DFT results

When the reaction O-H* + Mo(PhEt)2 → O-Mo(PhEt)(PhEt·H)* (Mo(PhEt)2 = bis(ethylbenzene)molybdenum) at a full inhibitor layer of ethanol (bound by EtOH + OH* → C2H5O* + H2O; 5.4 per nm²) on amorphous Al2O3 with 7.2 OH/nm² (simulation cell cross-section 1.11 nm²) is calculated with optB88-vdW//r2SCAN+rVV10 (remark: not checked against measurements; a spectator ligand has slipped on or left its metal; from a constrained structure, not a true saddle; one patch of a glass that a learned potential made; the slab has a lower form), the transition-state energy (relative to the separated reactants) is 2.39 eV and the shift of the transition-state energy by the inhibitor (inhibited less uninhibited surface, each at its best site) is 2.36 eV. When a surface Hf atom (bonded to 4 F and O, and to 2 N of the adsorbate; 0.1 Å below the adsorbate-free surface's top heavy atom) beside intact adsorbed SiMe2(NMe2)2 on monoclinic HfO2(-111) fluorinated to 18.3 F atoms/nm² (θ = 0.76 nm⁻²) is calculated with PBEsol ΔSCF on r2SCAN+rVV10 geometries (remark: its lab check passed, but had no case like this; the surface is metastable, as it has a lower form; a bond of the surface opens; less sure for a transition metal in a compound), the core-level Hf 4f7/2 binding-energy shift (relative to the substrate's own line) is 1.10 eV.